Computed values

Si: the Si(001) surface with 1 As, 1 P, 1 Si and 2 H added, structure 29b62d by PBEsol → ΔE vs. initial structure 0.92 eV